DFT results

Q: What does DFT-r2SCAN give for Co on Al's site at the coherent twin boundary on (111) in Al3Sc (Pm-3m)?
A: The magnetic moment of Co (on the site nearest the fault plane) is 1.41 μB and the magnetic moment of Co (far from the fault) is 1.53 μB.